First-principles data

Formula, Space group, Method, Result
tetragonal Zr₉Cu₂P₄, "P4/mbm, no. 127", r2SCAN, R at λ = 450 nm 42 %; R at λ = 550 nm 47 %; R at λ = 633 nm 51 %; R at λ = 650 nm 51 %
orthorhombic Al₂CO, "Pna2₁, no. 33", r2SCAN, electron density-of-states effective mass 0.29 m0; Nc at 300 K 4e+18 cm⁻³; energy distance from the lowest conduction band to the next 1.32 eV; hole effective mass mh* 1.3 m0; hole DOS effective mass 2.4 m0; valence band effective density of states Nv at 300 K 9.6e+19 cm⁻³
Sr(H2PO2)2, C2/c, r²SCAN+rVV10, hole effective mass along [010] 2.4 m0; hole effective mass along [101̄] 3.5 m0; mh* (21° from c*) 8.5 m0
Sc5NS4, I4/m, r2SCAN, formation energy -2.06 eV/atom
C12H34B12N4, P-1, r²SCAN+rVV10, distance to the convex hull 226 meV/atom; cohesion energy 4.46 eV/atom; density ρ 1.19 g cm⁻³
rhombohedral RbNa₂AlH₆, "R3, no. 146", r²SCAN + spin-orbit coupling, hole-band spin splitting 3 meV; conduction-electron spin splitting 0.00 meV
triclinic C₂₀H₂₂Br₂N₂O₂, "P1̄, no. 2", r²SCAN+rVV10, energy separation between the two highest valence bands 0.00 eV
tetragonal Cs₄PtS, "P4/mmm, no. 123", r2SCAN, electron density-of-states effective mass 0.42 m0; Nc at 300 K 6.9e+18 cm⁻³; energy distance from the lowest conduction band to the next 1.49 eV; hole effective mass mh* 9.7 m0; hole DOS effective mass 14 m0; valence band effective density of states Nv at 300 K 1.3e+21 cm⁻³